DFT results

| Crystal | Space group | Case | Method | Remark | Result |
|---|---|---|---|---|---|
| InGaZnO4 quenched into the amorphous state at 270 K ps⁻¹ | - | O atom (bonded to 2 In and 1 Zn; 3.08 Å from the defect) at an O vacancy with one H 2.1 Å away (charge -1; as H on metal; the missing O was bonded to 1 Ga and 3 Zn; the metals nearest to the vacant site are Ga at 1.7 Å, Zn at 1.8 Å, Zn at 2.0 Å, Zn at 2.6 Å and Zn at 2.7 Å) | r²SCAN | such values missed their lab check; a learned potential made the glass; it may ionize in a larger cell; metals trap two of the electrons, and in HSE06 such forms are almost never as stable as charge +1; includes a lasting rearrangement of the glass | C_Q(¹⁷O) 4.74 MHz; asymmetry ηQ of the quadrupole coupling tensor 0.04 |
| low-cristobalite SiO2(101) carrying 4.9 single (Q³) SiOH groups per 100 Å² | - | reaction O-AlMe(OH)* + H2O → O-Al(OH)2* + CH4 (co-reactant's ligand exchange; following O-H* + AlMe3 → O-AlMe2* + CH4 and then O-AlMe2* + H2O → O-AlMe(OH)* + CH4; the grafted Al is bonded to one O and one OH of the surface), calculated in a cell of 1.63 square nanometers | HSE06-D3(BJ)//r2SCAN+rVV10 with a ωB97M-V cluster correction | not checked against measurements | net energy change from isolated reactants to isolated products -1.36 eV; pre-desorption reaction energy E_rxn (vs. separated reactants) -1.52 eV; gaseous product desorption energy 0.16 eV |
| ordered ZnSe0.25S0.75 | P-43m | vanadium-on-zinc substitution, ordered alloy | r2SCAN with HSE06 band edges | less sure for a partly filled d or f shell; the host's gap may be too narrow; this method missed its lab check | (0/1+) CTL above the VBM 1.76 eV; (0/1+) CTL below the CBM 1.27 eV |
| amorphous TeO2 | - | reaction Te-O + HF → Te-F + H-O of one molecule with one Te-O bond, lowest found in a search over such bonds | PBE0-D3(BJ) on r2SCAN+rVV10 geometries | the same calculation in r2SCAN+rVV10 missed its lab check on reaction energies; a learned potential made the glass; the attacked bond doesn't fully break | overall reaction energy from the free gas molecule and guest-free glass to the product (negative if downhill) -1.10 eV |
| ordered Hf0.5Zr0.5O2 | Pc | silicon–carbon complex (SiHf–CO), ferroelectric orthorhombic phase with alternating (001) planes of Hf and Zr, q = +2, at the O site neighboring 2 Hf at 2.12–2.24 Å and 2 Zr at 2.15–2.26 Å | r²SCAN | - | atoms-in-molecules (AIM) charge of one hafnium atom 3.0 Å from the defect's center 2.62 e; atoms-in-molecules (AIM) charge of one zirconium atom 3.3 Å from the defect's center 2.65 e; atoms-in-molecules (AIM) charge of one oxygen atom 3.3 Å from the defect's center -1.36 e; atoms-in-molecules (AIM) charge of one oxygen atom 3.4 Å from the defect's center -1.34 e; atoms-in-molecules (AIM) charge of one oxygen atom 3.5 Å from the defect's center -1.35 e; atoms-in-molecules (AIM) charge of one zirconium atom 3.5 Å from the defect's center 2.67 e |
| transfer of CH2CHCH2 from adsorbed Ni(CH2CHCH2) to the Ni(111) surface, leaving a Ni adatom | - | - | r2SCAN+rVV10//rev-vdW-DF2 | this method puts whole depositions too far uphill | surface reaction energy ΔE, each adsorbate in its own cell -0.05 eV |
| C diffusion along the Σ5 (310)[001] symmetric tilt grain boundary in bcc W | - | - | RPBE | the same calculation in r2SCAN missed its lab check | C interstitial migration barrier along [001] 1.79 eV; C interstitial migration barrier along [1-30] 1.83 eV |
| 2D SnSiTe2 (SnS prototype), top Si+Te, bottom Sn+Te | - | coherent polarization switching at fixed lattice, s = path length over all atoms | r2SCAN+rVV10 | not checked against measurements | polar displacement of the metal atoms along the armchair direction at s = 0.12 Å 0.35 angstrom; polar displacement of the metal atoms along the armchair direction at s = 0.23 Å 0.29 angstrom; polar displacement of the metal atoms along the armchair direction at s = 0.37 Å 0.18 angstrom; polar displacement of the metal atoms along the armchair direction at s = 0.47 Å 0.10 angstrom; polar displacement of the metal atoms along the armchair direction at s = 0.59 Å 0.00 angstrom; polar displacement of the metal atoms along the armchair direction at s = 0.73 Å -0.13 angstrom |
| Hf(NMe2)4 adsorbed on InP(100)-(2×2), ending in P dimers with one H each | - | coverage 0.72 per nm², intact | rev-vdW-DF2//r2SCAN+rVV10 | not checked against measurements | ΔE_ads (negative means binding) -0.87 eV |
| clean GaAs(110) surface | - | C atom (bonded to 3 H and N; one of 8 alike) of intact adsorbed Ti(NMe2)4, surface concentration Γ = 0.74 nm⁻² | HSE06 ΔSCF on r2SCAN+rVV10 geometries | not checked against measurements | C 1s core-level shift vs. C bonded to 3 H and N in gas-phase Ti(NMe2)4, averaged over 8 such atoms 0.35 eV |
| amorphous In-Zn oxide (In:Zn = 1:2) | - | O atom (neighbours Zn at 1.89 Å (which has 3 O), Zn at 1.96 Å (4 O), Zn at 2.00 Å (4 O), Zn at 2.05 Å (4 O); 3.11 Å from the defect) at an O vacancy (charge 0; the missing O was bonded to 2 In and 2 Zn; nearest metals In at 1.5 Å, Zn at 1.9 Å, Zn at 2.4 Å, In at 2.5 Å and Zn at 2.9 Å), 1 eV broadening, energy scale calibrated to ZnO's measured peak | r2SCAN with half a core hole | such values missed their lab check; a learned potential made the glass; includes a lasting rearrangement of the glass | photon energy at which the O K-edge absorption cross section first reaches 0.25 Mb 531.89 eV; E_centroid (O K-edge XAS, 528–548 eV) 538.95 eV; energy of the 1st of 2 peaks in the oxygen K-edge X-ray absorption spectrum 537.0 eV; E_peak (O K-edge XAS, 2nd of 2 peaks) 542.1 eV |
| Be-doped 4H-SiC (P6₃mc, 1.3×10²¹ cm⁻³, 2.78% of Si sites substituted) | - | periodic supercell, dopant charge state q = 0, h site next to 4 C, undoped r2SCAN cell parameters, site point group 3m, SOC not included | LAK on r2SCAN geometries | not checked against measurements; another form is close in energy, and other methods may prefer it | Fermi level position below the valence band maximum of the undoped host at the same hole concentration with a jellium background 0.312 eV |